* TiZr4HfSi4 (space group P4/m): DFT-r2SCAN density 6.44 g cm⁻³, ΔE vs. competing phases 14 meV per atom, cohesive energy (E_coh) 6.15 eV per atom, density of states at the Fermi level 0.57 per eV per atom
* Au3AcGe (space group I4mm): DFT-r2SCAN magnetic moment per atom 0.00 μ_B/atom